First-principles data

Compound & System & Method & Remark & Result \\
\hline
sapphire (Al2O3) & vanadium dopant on an Al site, q = +2, n_def = 1 × 10²⁰ cm⁻³, no scattering by free carriers & r²SCAN + T-matrix and Boltzmann transport & this method missed its lab check on dopants that give free carriers & average phonon-defect scattering rate at 2 THz due to the mass difference only 0.060 ns⁻¹; average phonon-defect scattering rate at 3 THz due to the mass difference only 0.37 ns⁻¹; average phonon-defect scattering rate at 4 THz due to the mass difference only 1.5 ns⁻¹; average phonon-defect scattering rate at 6 THz due to the mass difference only 22 ns⁻¹; average phonon-defect scattering rate at 8 THz due to the mass difference only 60 ns⁻¹; average phonon-defect scattering rate at 12 THz due to the mass difference only 30 ns⁻¹ \\
4H-SiC & Ba dopant on a C site (Ba_C), 4H, C(h) site, charge state +2, 2 unpaired electrons, free-carrier scattering neglected, defect concentration 1×10²⁰ cm⁻³ & HSE06 (partly with r²SCAN force constants) + T-matrix and Boltzmann transport & the same calculation in r2SCAN missed its lab check on dopants that give free carriers; leaves out scattering by the defect's spin or reorientation; from a small supercell, whose images affect the defect strongly & average phonon-defect scattering rate at 2 THz due to the mass difference only 2.0 ns⁻¹; average phonon-defect scattering rate at 3 THz due to the mass difference only 17 ns⁻¹; average phonon-defect scattering rate at 4 THz due to the mass difference only 160 ns⁻¹; average phonon-defect scattering rate at 6 THz due to the mass difference only 230 ns⁻¹; average phonon-defect scattering rate at 8 THz due to the mass difference only 73 ns⁻¹; average phonon-defect scattering rate at 12 THz due to the mass difference only 77 ns⁻¹ \\
ZnO (zinc oxide) & Pb dopant on a Zn site (Pb_Zn), charge q = 0, n_def = 1×10²⁰ cm⁻³ & r²SCAN + T-matrix and Boltzmann transport & this method missed its lab check; the longest shear waves are probably too slow & average phonon-defect scattering rate at 0.5 THz due to the mass difference only 0.064 ns⁻¹; average phonon-defect scattering rate at 1 THz due to the mass difference only 1.3 ns⁻¹ \\
cubic diamond (C) & substitutional Sr dopant (Sr_C), charge state +1, 3 unpaired electrons, free-carrier scattering neglected, defect concentration 1 × 10²⁰ cm⁻³ & r²SCAN + T-matrix and Boltzmann transport & this method missed its lab check on dopants that give free carriers; leaves out scattering by the defect's spin or reorientation & average phonon-defect scattering rate at 4 THz due to the mass difference only 2.5 ns⁻¹; average phonon-defect scattering rate at 6 THz due to the mass difference only 27 ns⁻¹; average phonon-defect scattering rate at 8 THz due to the mass difference only 380 ns⁻¹; average phonon-defect scattering rate at 12 THz due to the mass difference only 160 ns⁻¹; average phonon-defect scattering rate at 16 THz due to the mass difference only 67 ns⁻¹; average phonon-defect scattering rate at 24 THz due to the mass difference only 76 ns⁻¹ \\